First-principles data

Calculations on an As dangling-bond centre with one As, one Ga and one In neighbour near the interface of Al₂O₃ and As-terminated In₀.₅Ga₀.₅As(001) (1.4 Å into the In0.5Ga0.5As from interface 2, the lower As-terminated (001) face of In0.5Ga0.5As against Al2O3, total charge 0, reaction: As-H → bare As + H in a nearby bond) with DFT-HSE06 (remark: one path at one site in one model; the bonds that change differ from those named; the reactants have a lower arrangement; not checked against measurements) yield an energy of the initial state relative to the neutral passivated site alone of 0.33 eV.